## Sr2PdAl in R3m, (11-20) surface, 17.4 Å film
HSE03 results
remark: doubtful: it includes the strain energy of another functional's geometry
specific surface energy: 0.59 J m-2

## CoPt3Ni3 in #44, (010) face, 3.6 Å thick film
PBEsol results
specific surface energy: 2.39 J m-2